Computed values

When the gallium-zinc pair (Ga(Zn)–Zn(Ga)) in InGaZnO4 (No. 10) (Ga and Zn ordered in rows, charge +1, spin 1/2, about C1 symmetry, nucleus: O with 1 Ga at 1.95 Å and 2 Zn at 2.04 to 2.07 Å, with the most spin) is calculated with hybrid DFT (HSE06), the ¹⁷O A-tensor eigenvalue of smallest magnitude is 63.4 MHz, the ¹⁷O A-tensor eigenvalue of intermediate magnitude is 63.7 MHz, the ¹⁷O A-tensor eigenvalue of largest magnitude is -282 MHz and the core correction A1c to the ¹⁷O Fermi-contact hyperfine coupling is 99.2 MHz.

When arsenic on the zirconium site (As(Zr)) in baddeleyite (ZrO2) (charge -2, spin 1/2, about C1 symmetry, nucleus: O with 1 As at 1.85 Å and 2 Zr at 2.04 to 2.19 Å, 1.85 Å from the atom with the most spin) is calculated with hybrid DFT (HSE06) (remark: this charge is never the stable one), the ¹⁷O A-tensor eigenvalue of smallest magnitude is 0.53 MHz, the ¹⁷O A-tensor eigenvalue of intermediate magnitude is 0.70 MHz, the ¹⁷O A-tensor eigenvalue of largest magnitude is -24.4 MHz and the core correction A1c to the ¹⁷O Fermi-contact hyperfine coupling is 6.12 MHz.

We ran hybrid DFT (HSE06) on aluminum on the silicon site (Al(Si)) in Si2N2O (No. 36) (charge +1, spin 1, about C1 symmetry, nucleus: O with 2 Si at 1.60 to 1.64 Å, 2.65 Å from the atom with the most spin, mean of 2 alike) and found that its ¹⁷O A-tensor eigenvalue of smallest magnitude is -2.83 MHz, its ¹⁷O A-tensor eigenvalue of intermediate magnitude is -2.96 MHz, its ¹⁷O A-tensor eigenvalue of largest magnitude is -10.7 MHz and its core correction A1c to the ¹⁷O Fermi-contact hyperfine coupling is 2.00 MHz.

When a vacancy of O next to interstitial H in alpha-Al2O3 (R-3c) (charge 0, spin 1/2, about C1 symmetry, nucleus: O with 4 Al at 1.80 to 2.02 Å, 2.02 Å from the atom with the most spin) is calculated with hybrid DFT (HSE06) (remark: this charge is never the stable one), the ¹⁷O A-tensor eigenvalue of smallest magnitude is -119 MHz, the ¹⁷O A-tensor eigenvalue of intermediate magnitude is -120 MHz, the ¹⁷O A-tensor eigenvalue of largest magnitude is -152 MHz and the core correction A1c to the ¹⁷O Fermi-contact hyperfine coupling is 6.66 MHz.

When the arsenic-phosphorus pair (As(Si)–P(Si)) in α-quartz SiO2 (charge -1, spin 1/2, about C1 symmetry, nucleus: O with 1 Si at 1.58 Å and 1 As at 2.07 Å, 2.07 Å from the atom with the most spin) is calculated with hybrid DFT (HSE06) (remark: this charge is never the stable one), the ¹⁷O A-tensor eigenvalue of smallest magnitude is 7.39 MHz, the ¹⁷O A-tensor eigenvalue of intermediate magnitude is 9.33 MHz, the ¹⁷O A-tensor eigenvalue of largest magnitude is -19.9 MHz and the core correction A1c to the ¹⁷O Fermi-contact hyperfine coupling is 6.64 MHz.

We ran hybrid DFT (HSE06) on a gallium vacancy defect (Vac(Ga)) in β-Ga2O3 (charge -1, spin 1, on the Ga site with 4 O at a mean 1.84 Å, about C2h symmetry, nucleus: O with 2 Ga at 1.97 to 1.98 Å, with the most spin, mean of 2 alike) and found that its ¹⁷O A-tensor eigenvalue of smallest magnitude is 43.4 MHz, its ¹⁷O A-tensor eigenvalue of intermediate magnitude is 44.6 MHz, its ¹⁷O A-tensor eigenvalue of largest magnitude is -159 MHz and its core correction A1c to the ¹⁷O Fermi-contact hyperfine coupling is 58.0 MHz.

We ran hybrid DFT (HSE06) on a molybdenum interstitial defect (Mo(i)) in monoclinic HfO2 (charge -3, spin 1/2, about C1 symmetry, nucleus: O with 3 Hf at 2.05 to 2.10 Å, 2.97 Å from the atom with the most spin) (remark: this charge is never the stable one) and found that its ¹⁷O A-tensor eigenvalue of smallest magnitude is -26.4 MHz, its ¹⁷O A-tensor eigenvalue of intermediate magnitude is -26.6 MHz, its ¹⁷O A-tensor eigenvalue of largest magnitude is -47.0 MHz and its core correction A1c to the ¹⁷O Fermi-contact hyperfine coupling is 5.17 MHz.

When the vacancy-hydrogen pair (Vac(Zn)–H(i)) in ZnO (charge 0, spin 1/2, about C1 symmetry, nucleus: O with 4 Zn at 1.95 to 1.99 Å, 3.02 Å from the atom with the most spin) is calculated with hybrid DFT (HSE06), the ¹⁷O A-tensor eigenvalue of smallest magnitude is 2.20 MHz, the ¹⁷O A-tensor eigenvalue of intermediate magnitude is 2.25 MHz, the ¹⁷O A-tensor eigenvalue of largest magnitude is -16.9 MHz and the core correction A1c to the ¹⁷O Fermi-contact hyperfine coupling is 5.35 MHz.